{"formula": "CrVO3", "sg": "R3c, #161", "xc": "rev-vdW-DF2", "remark": "doubtful: it includes the strain energy of another functional's geometry", "energy of formation [eV/atom]": -2.22}
{"formula": "Pb3HfSn2O9", "sg": "Cmmm, #65", "xc": "SevenNet-0 (machine-learned potential)", "energy of formation [eV/atom]": -1.80}
{"formula": "nickel dioxide", "sg": "Fd-3m, #227", "xc": "DFT-PBEsol", "calculated band gap [eV]": 1.06}
{"formula": "Hg4MnB2O6", "sg": "Pnnm, #58", "xc": "DFT-r2SCAN", "net moment [μB/atom]": 0.38}
{"formula": "WMoO4", "sg": "P-6m2", "case": "-1% uniaxial strain along [1-100]", "xc": "PBE+D3(BJ)", "volume [Å³/atom]": 11.4}
{"formula": "Ru4GeSi3", "sg": "R3, #146", "xc": "DFT-PBEsol", "energy of formation [eV/atom]": -0.58}
{"formula": "Al2InGaO6", "sg": "P-3m1, #164", "case": "uniaxial strain ∥ [0001]: +0.75%", "xc": "DFT-PBE", "calculated band gap [eV]": 2.88}
{"formula": "MnFe4Co3", "sg": "Pm, #6", "case": "uniaxial strain ∥ [001]: -1.5%", "xc": "DFT-PBEsol", "calculated band gap [eV]": 0.00}
{"formula": "lithium indium oxide", "sg": "I41/amd, #141", "xc": "DFT-PBE", "static permittivity": 26.0}
{"formula": "1T-palladium ditelluride", "case": "under an applied pressure of 8 GPa", "xc": "DFT-PBEsol", "lowest optical phonon at the zone centre (negative if imaginary) [cm⁻¹]": 108.8}
{"formula": "Al3NP2", "sg": "P3m1, #156", "xc": "WC", "remark": "doubtful: it includes the strain energy of another functional's geometry", "energy of formation [eV/atom]": -0.61}
{"formula": "CdMg3O4", "sg": "P3m1, #156", "xc": "DFT-PBE", "mean electron mass [m_e]": 0.33}
{"formula": "PbSi3C4", "sg": "P3m1, #156", "xc": "DFT-PBEsol", "volume [Å³/atom]": 12.1}
{"formula": "Ba2FeVO6", "sg": "Pmm2", "xc": "DFT-r2SCAN", "density of states within about 0.2 eV of the Fermi level [states/eV per atom]": 0.178, "spin polarisation near the Fermi level [%]": -24.86, "largest spin moment on one atom [μB]": 3.580}
{"formula": "SnSi4Ge5", "sg": "I-4m2, #119", "case": "uniaxial strain ∥ [110]: +0.5%", "xc": "GFN1-xTB (tight binding)", "volume [Å³/atom]": 24.0}
{"formula": "MoReS4", "sg": "P-3m1, #164", "case": "under an applied pressure of 6 GPa", "xc": "PBE+D3(BJ)", "lattice constant a [Å]": 3.079, "lattice constant c [Å]": 22.88, "density [g/cm³]": 7.257, "mean distance to the nearest neighbour [Å]": 2.380}
{"formula": "ZrGe3O8", "sg": "P2/c, #13", "case": "P2/c chemical order, 25% hetero-pairs", "xc": "rigid-ion Morse (force field)", "energy relative to the C222 order [meV/atom]": 1.617}
{"formula": "NaGaSSe", "case": "nanosheet", "xc": "MS2", "remark": "doubtful", "work function [eV]": 7.60}
{"formula": "NiCuAl2", "sg": "P4/mmm, #123", "xc": "DFT-PBE", "lattice constant a [Å]": 2.928, "lattice constant c [Å]": 5.917, "density [g/cm³]": 5.768, "mean distance to the nearest neighbour [Å]": 2.526, "shortest distance from Al to its first shell of neighbours [Å]": 2.506, "longest distance from Al to its first shell of neighbours [Å]": 3.094}
{"formula": "C54 titanium disilicide", "sg": "Fddd, #70", "case": "+2.25% axial strain along [010] at fixed cross-section", "xc": "SevenNet-0 (machine-learned potential)", "energy relative to the unstrained cell [meV/atom]": 4.071, "uniaxial stress, positive in tension [GPa]": 4.054}
{"formula": "MnFe5", "sg": "P-3m1", "xc": "DFT-r2SCAN", "density of states within about 0.2 eV of the Fermi level [states/eV per atom]": 0.467, "spin polarisation near the Fermi level [%]": 16.16, "largest spin moment on one atom [μB]": 2.445}
{"formula": "LaYAl2O6", "sg": "P4/mmm, #123", "case": "under an applied pressure of 1.5 GPa", "xc": "BLYP", "calculated smallest direct gap [eV]": 3.655}
{"formula": "anti-CdI2-type dititanium oxide", "xc": "DFT-PBEsol", "volume [Å³/atom]": 11.9}
{"formula": "Ge2SeTe", "case": "sheet", "xc": "HSE06@PBE", "calculated band gap [eV]": 0.97}